Formula  Symmetry  Case  Method  Remark  Result
amorphous 3:1:1 indium-gallium-zinc oxide  -  O atom (bonded to 2 In and 2 Zn; 2.88 Å from the defect) at an O vacancy holding two H (charge 0; as two H on metals; the missing O was bonded to 3 In and 1 Zn; nearest metals In at 2.1 Å, In at 2.1 Å, Zn at 2.3 Å, In at 2.5 Å and Zn at 2.9 Å)  LAK on r2SCAN geometries  such values missed their lab check; a learned potential made the glass  ¹⁷O QCC (C_Q) 2.66 MHz
w-aluminum nitride  -  vacancy-Zn pair (V(Al)–Zn(Al)), net spin 2 μB at charge -2 and 1 μB at charge -3, in a metastable form at charge -3  HISS  the pair isn't bound at some charges; from an extrapolated curve; such barriers missed their lab check, and real ones can be far lower  classical barrier to electron trapping by the defect in charge state -2, from configuration-coordinate curves 1.39 eV; classical hole capture barrier at charge -3 from the configuration coordinate diagram 2.33 eV
anatase TiO2 co-doped with 2 Zn and 4 Sb on Ti sites per 12 formula units  -  lowest arrangement found, stress-free, space group Cc, the ideal anatase cell's axes a ≤ b, single domain at 0 K and fixed strain  LDA  the same calculation in r2SCAN+rVV10 missed its lab check  differential permittivity along b averaged over fields from −1 to +1 MV/cm 28.9; change in b-axis polarization from 0 to 1 MV/cm, for the stiffer sign of the field 2.46 μC/cm²; volumetric capacitive energy density at 1 MV cm⁻¹ along b, for the field sign giving the smaller induced polarization 1.23 J/cm³; P(1 MV/cm) − P(0) along the softer sense of b 2.47 μC/cm²; energy storage density at 1 MV/cm along b, in the softer direction 1.24 J/cm³
single Ti atom adsorbed on Ag(100)  -  -  r2SCAN+rVV10  -  energy change on exchange with a surface atom -0.602 eV
SiH3SiHSiH2* → SiH3SiH* + SiH2* on Co/Si-terminated CoSi2(110)  -  -  optB88-vdW//rev-vdW-DF2  not checked against measurements  reaction energy relative to isolated adsorbed species, without coadsorbate interactions -0.50 eV
hydroxylated β-Ga2O3(010), with 5.8 terminal OH and 5.8 bridging OH per nm²  -  Ti atom (in C9H21O3Ti; bonded to 3 O, and to 3 O of the surface) of the adsorbed product of the step O-H* + Ti(OiPr)4 → O-Ti(OiPr)3* + iPrOH, coverage 0.73 per nm²  PBEsol ΔSCF on r2SCAN+rVV10 geometries  not checked against measurements; the product may have lower forms; less sure for a transition metal in a compound  core-level Ti 2p3/2 binding-energy shift (relative to Ti bonded to 4 O in gaseous Ti(OiPr)4) 0.53 eV
amorphous In-Zn oxide (In:Zn = 1:3)  -  O atom (bonded to 2 In and 2 Zn at 2.01 to 2.28 Å), defect-free, quenched sample 5  r2SCAN with semicore states  such values missed their lab check; a learned potential made the glass  ¹⁷O QCC (C_Q) -1.54 MHz
monoclinic HfO2  P21/c  Nb on Hf's site next to interstitial N, charge -1, spin 1/2, about C1 symmetry, nucleus: Hf with 7 O at 2.05 to 2.24 Å, 4.09 Å from the atom with the most spin  PBEsol on HSE06 geometries  this charge is never the stable one  spin density integrated over the atom's Voronoi cell 0.006 electrons